Simulation summary

bare TiN(100), Al atom (in CH3AlCl; bonded to C and Cl, and to N and Ti of the surface) of the adsorbed product of the step AlMe2Cl → AlMeCl* + Me*, coverage 0.86 per nm²
functional: r2SCAN+rVV10
remark: the program warned about the relaxation's electronic state; the product may have lower forms
Al-C bond distance: 1.98 Å
Al-Cl bond distance: 2.23 Å
Al(adsorbate)-N(surface) bond distance: 1.95 Å
Al(adsorbate)-Ti(surface) bond distance: 2.61 Å
z coordinate relative to the highest non-hydrogen atom of the slab without adsorbate: 1.9 Å